Calculated properties

- Sc4GeBr6 (Pbam, #55): r2SCAN+rVV10 mean Bader charge (Sc) 1.65 e, mean Bader charge (Ge) -2.13 e, mean Bader charge (Br) -0.75 e
- MgVRh2 (P4/mmm): r2SCAN shear modulus 72.6 GPa, Young's modulus 190 GPa, Poisson ratio 0.31, density 8.24 g/cm³, hydrostatic bulk modulus 166 GPa, universal anisotropy index 0.59
- CsSr2Nb3O10 (P4/mmm): r2SCAN mean Bader basin volume (Cs) 34.7 Å³, mean Bader basin volume (Sr) 15.9 Å³, mean Bader basin volume (Nb) 9.2 Å³, mean Bader basin volume (O) 14.6 Å³
- Y-Sc-Ga compound YScGa6 (P-6m2, #187): r2SCAN permittivity at 633 nm (ε1) -1.6, permittivity at 633 nm (ε2) 42